Calculations on tetragonal LaRuGe (space group P4/nmm) with DFT-r2SCAN yield a mass density of 7.80 g/cm3, an energy relative to the most stable decomposition products of -23 meV/atom, a cohesive energy per atom of 5.44 eV atom⁻¹ and a total DOS at the Fermi energy of 0.81 per eV per atom.